First-principles data

Q: What does GGA-PBE give for Zr₃N₂O₃ [No. 63] (under biaxial strain of +2.4% in the (001) plane, other dimensions fixed)?
A: The m_e* is 0.99 m₀.

Q: What does r²SCAN give for an ultrathin sheet of Hf₂ZrS₂Se₄ (+0.75% in-plane uniaxial strain perpendicular to the shortest lattice vector) (remark: doubtful)?
A: The m_e* is 0.43 m₀.

Task: estimate the BLYP result for HfGeO4 [Cmmm].
Answer: m_e* 0.32 m₀

Q: What does GGA-PBE give for erniggliite (Tl₂As₂SnS₆)?
A: The m_e* is 0.50 m₀.

Task: estimate the GGA-PBEsol result for Sc2GaAlN4 [P3m1].
Answer: m_e* 0.30 m₀

Q: What does LAK give for HfSiC₂ [No. 186]?
A: The m_e* is 0.39 m₀.

Task: estimate the GGA-PBEsol result for ordered Sc₀.₄In₀.₄Al₀.₂N [No. 160].
Answer: m_e* 0.40 m₀

Q: What does PBE+D3(BJ) give for ordered AlAs₀.₂₅P₀.₇₅ [No. 215]?
A: The m_e* is 0.29 m₀.

Task: estimate the GGA-PBE result for ScGaMgO₄ [No. 160] (+1.5% isotropic strain within the (101̄0) plane).
Answer: m_e* 0.40 m₀

Q: What does revPBE give for BaCuOF [No. 129]?
A: The m_e* is 0.45 m₀.

Task: estimate the DFT-LDA result for an ultrathin sheet of Ga₃TeSeS (strained +3% along both in-plane axes).
Answer: m_e* 0.16 m₀

Q: What does PBE+D4 give for BaAlAsO₃F₂ [No. 190]?
A: The m_e* is 1.70 m₀.

Task: estimate the LDA (VWN) result for 3R-molybdenum diselenide (-1.5% isotropic strain within the (0001) plane).
Answer: m_e* 0.48 m₀
As measured, MoSe2 (P63/mmc) has an electron mass of 0.8 m_e (monolayer).

Q: What does optB88-vdW give for Ce2SnO6 [P-3m1]?
A: The m_e* is 2.28 m₀.

Q: What does r²SCAN give for Hf2GeSiO8 [I-4]?
A: The m_e* is 1.40 m₀.

Q: What does GGA-PBEsol give for ScNbO4 [Cmmm]?
A: The m_e* is 0.82 m₀.